First-principles data

Calculations on Pb₃AgBr₆Cl₂ (No. 12) with HSE06 yield a calculated gap of one spin of 3.64 eV.
Calculations on the calcium nickel oxide CaNiO₃ (No. 167) with HSE06 yield a calculated gap of one spin of 2.71 eV.